Calculations on Sn3Pb3S2Se4 [P-3m1, no. 164] with MS-B86bl yield a calculated band-gap energy of 0.00 eV.
Calculations on Ga4Si [I4/m, no. 87] with r2SCAN yield a ρλ along the c-axis of 6.142 10⁻¹⁶ Ω m².
Calculations on Ga2BP3 [P3m1, no. 156] ((0001)-plane biaxial strain: -1.5%) with MS2 yield a volume per atom of 17.2 A^3/atom.
With BEEF-vdW, we obtain for PtTiHfS6 [P3m1, no. 156] a calculated smallest direct gap of 0.610 eV.
With PBEsol, we obtain for PdCoIn2 [Fm-3m] a lowest optical phonon frequency at Γ (imaginary shown as negative) of 116.6 cm^-1.
With WC, we obtain for Cd2Ge2P3As [C2, no. 5] a hole eff. mass (directional harmonic avg.) of 0.097 m0.
With LDA, we obtain for W4Si3C [Fmm2, no. 42] (remark: doubtful: it includes the strain energy of another functional's geometry) an E_mix (ref. WC and WSi, both P-6m2) of 266.1 meV/atom.
With rVV10, we obtain for ZrTaSnS6 [P3m1] (at 2 GPa) a lowest optical phonon frequency at Γ (imaginary shown as negative) of 29.86 cm^-1.
Calculations on ordered Ba0.75Sr0.25C2 [C2, no. 5] with PBEsol (remark: without LO-TO splitting) yield a maximum zone-center phonon frequency (no LO-TO splitting) of 1861 cm^-1.
With HSE06, we obtain for SnCd4S5 [I4/mmm, no. 139] a formation energy of -0.58 eV atom⁻¹.
With AM05, we obtain for Mg4Sr [I4/m, no. 87] (remark: doubtful: it includes the strain energy of another functional's geometry) a formation energy of 0.01 eV atom⁻¹.
With HSE06, we obtain for Sn3GeSi6 [R3m] a formation energy of 0.15 eV atom⁻¹.